First-principles data

rhombohedral V$_{2}$Mn$_{3}$Ge$_{2}$ (space group R3m, no. 160); DFT-r2SCAN; Ge 4p electron count per atom (filled states): 3.5; DOS-weighted average of E − E$_{F}$ over occupied Ge 4p states: -3.60 eV